We ran PBE0-D3(BJ)/SMD//B3LYP-D4 with 12 explicit outer waters on the aqueous equilibrium [VO(OH)3] ⇌ [VO2(OH)2]⁻ + H⁺ (remark: the same calculation in ωB97M-V/SMD missed its lab check; the method's mean absolute error on like measurements is 2.2 log units) and found that its pK_a at 25 °C is 1.5.
We ran transition-state theory on PBEsol on an isolated Rh adatom at an Ag-alloyed B-type step edge on Rh(111) (Ag in alternate edge sites) (remark: the same calculation in r2SCAN+rVV10 missed its lab check on barriers; the adatom is metastable, as it's lower once it enters or rearranges the surface; the added element's arrangement is assumed) and found that its edge-diffusion jump rate per path along the base of the step at 25 °C is 3.0 s⁻¹, its edge-diffusion jump rate per path along the base of the step at 100 °C is 720 s⁻¹, its edge-diffusion jump rate per path along the base of the step at 250 °C is 370000 s⁻¹ and its edge-diffusion jump rate per path along the base of the step at 400 °C is 1.2e+07 s⁻¹.